Simulation summary

With MACE-MPA-0 (machine-learned potential), we obtain for neutral antisite Sc on the Al sublattice (Sc(Al)) in Sc3AlN4 (space group C2/m) (32-atom cell, from the pure elements) a formation enthalpy of -1.65 eV.
Calculations on a neutral In vacancy in Sc2InAlN4 (space group Pmm2) (32-atom cell, from the pure elements) with r²SCAN yield a formation enthalpy of 5.01 eV.
With MACE-MPA-0 (machine-learned potential), we obtain for the neutral Mg vacancy (V(Mg)) (site 1 of 2) in Mg2Y Laves phase (36-atom cell, Y-rich) a formation enthalpy of 1.23 eV.
With PET-OMat-S (machine-learned potential), we obtain for a neutral As vacancy in In3P2As (space group I-4m2) (30-atom cell, from the pure elements) a formation enthalpy of 2.08 eV.
With GGA-PBEsol, we obtain for neutral antisite Bi on the Sn sublattice (Bi(Sn)) in a sheet of SnBiSbTe4 (28-atom cell, from the pure elements) (remark: doubtful: it includes the strain energy of another functional's geometry) a formation enthalpy of 0.72 eV.
Calculations on the neutral C vacancy (V(C)) in SiC (space group P63/mmc) (48-atom cell, Si-rich) with optB88-vdW (remark: doubtful: it includes the strain energy of another functional's geometry) yield a formation enthalpy of 1.86 eV.
Calculations on neutral antisite Al on the As sublattice (Al(As)) (next to 1 Al and 3 Ga) in Ga2AlAs3 (space group P21) (24-atom cell, from the pure elements) with r²SCAN yield a formation enthalpy of 2.98 eV.
Calculations on a neutral Al vacancy (site 4 of 5) in WMoAl10 (space group P312) (36-atom cell, from the pure elements) with r²SCAN yield a formation enthalpy of 2.07 eV.
Calculations on a neutral Mn vacancy in Mn (space group Fm-3m) (27-atom cell, from the pure elements) with GGA-PBE (remark: doubtful) yield a formation enthalpy of 2.53 eV.
Calculations on the neutral C vacancy (V(C)) in BaC2N2S2 (space group C2/c) (28-atom cell, from the pure elements) with r²SCAN yield a formation enthalpy of 1.94 eV.
Calculations on the neutral P vacancy (V(P)) in B3 AlP (54-atom cell, Al-rich) with r²SCAN (remark: doubtful: it includes the strain energy of another functional's geometry) yield a formation enthalpy of 3.25 eV.
Calculations on a neutral Si vacancy (site 2 of 10) in SnGeSi10 (space group Cm) (36-atom cell, from the pure elements) with PET-OMat-S (machine-learned potential) yield a formation enthalpy of 1.83 eV.
With GGA-PBE, we obtain for the neutral Si vacancy (V(Si)) in FeB-type TiSi (32-atom cell, Ti-rich) (remark: doubtful: it includes the strain energy of another functional's geometry) a formation enthalpy of 1.08 eV.
Calculations on the neutral Ga vacancy (V(Ga)) (site 3 of 3) in InGa3AlAs5 (space group Cm) (30-atom cell, from the pure elements) with r²SCAN (remark: doubtful: it includes the strain energy of another functional's geometry) yield a formation enthalpy of 3.94 eV.
Calculations on the neutral Se vacancy (V(Se)) in Pb2SeTe (space group R-3m) (32-atom cell, from the pure elements) with PET-OMat-S (machine-learned potential) yield a formation enthalpy of 2.15 eV.
With SCAN, we obtain for the neutral Os vacancy (V(Os)) in TiOsP (space group P31m) (27-atom cell, from the pure elements) (remark: doubtful: it includes the strain energy of another functional's geometry) a formation enthalpy of 0.59 eV.
With GGA-PBEsol, we obtain for the neutral O vacancy (V(O)) (next to 1 Ge) in Hf2GeSiO8 (space group C2) (24-atom cell, from the pure elements) a formation enthalpy of 3.78 eV.
Calculations on the neutral Te vacancy (V(Te)) (next to 3 Sb) in ScGe2SbTe5 (space group P3m1) (36-atom cell, from the pure elements) with LDA (remark: doubtful) yield a formation enthalpy of 1.73 eV.
Calculations on the neutral Si vacancy (V(Si)) (site 1 of 2) in GeSi3O8 (space group C2/m) (36-atom cell, from the pure elements) with GGA-PBE yield a formation enthalpy of 13.66 eV.
Calculations on the neutral Si vacancy (V(Si)) (next to 5 Si, 2 Ta and 3 W) in TaWSi4 (space group C2/m) (36-atom cell, from the pure elements) with r²SCAN (remark: doubtful: it includes the strain energy of another functional's geometry) yield a formation enthalpy of 2.87 eV.
Calculations on the neutral O vacancy (V(O)) in CdO (space group F-43m) (32-atom cell, O-rich) with GGA-PBE yield a formation enthalpy of 2.36 eV.
With GGA-PBE, we obtain for the neutral O vacancy (V(O)) (4-fold site) in SnSiO4 (space group Cmmm) (24-atom cell, from the pure elements) (remark: doubtful: it includes the strain energy of another functional's geometry) a formation enthalpy of 2.98 eV.
With GGA-PBEsol, we obtain for neutral antisite Fe on the Ni sublattice (Fe(Ni)) (site 2 of 2) in FeCoNi2B4 (space group Pm) (32-atom cell, from the pure elements) (remark: doubtful: it includes the strain energy of another functional's geometry) a formation enthalpy of -0.44 eV.
Calculations on the neutral Ga vacancy (V(Ga)) (site 4 of 4) in Ga4Al4P3As5 (space group Pm) (32-atom cell, from the pure elements) with LDA (remark: doubtful: it includes the strain energy of another functional's geometry) yield a formation enthalpy of 3.92 eV.
With GGA-PBEsol, we obtain for neutral antisite Ge on the Si sublattice (Ge(Si)) (4-fold site) in Si5C4Ge (space group I-4) (40-atom cell, from the pure elements) (remark: doubtful: it includes the strain energy of another functional's geometry) a formation enthalpy of 1.07 eV.
Calculations on the neutral W vacancy (V(W)) (next to 4 C and 1 N) in W2Cr2CN (space group P4mm) (24-atom cell, from the pure elements) with MACE-MPA-0 (machine-learned potential) yield a formation enthalpy of 1.77 eV.
Calculations on the neutral Se vacancy (V(Se)) (site 1 of 4) in NbW3Se8 (space group Pmm2) (24-atom cell, from the pure elements) with PBE+D3(BJ) yield a formation enthalpy of 3.40 eV.
Calculations on a neutral F interstitial in ZnCo2S4 (space group Fd-3m) (28-atom cell, from the pure elements) with GGA-PBEsol yield a formation enthalpy of 0.08 eV.
Calculations on the neutral Ga vacancy (V(Ga)) in In2GaAlP4 (space group Pmm2) (32-atom cell, from the pure elements) with MACE-MPA-0 (machine-learned potential) yield a formation enthalpy of 3.02 eV.
With GGA-PBE, we obtain for neutral antisite Zn on the Mg sublattice (Zn(Mg)) in MgZn2O3 (space group Cmc21) (24-atom cell, from the pure elements) a formation enthalpy of 2.44 eV.
Calculations on the neutral Ir vacancy (V(Ir)) in TiIrO4 (space group Cmmm) (24-atom cell, from the pure elements) with LDA yield a formation enthalpy of 3.77 eV.
Calculations on a neutral Se vacancy in a sheet of PtSSe (36-atom cell, from the pure elements) with GGA-PBE (remark: doubtful: it includes the strain energy of another functional's geometry) yield a formation enthalpy of 1.58 eV.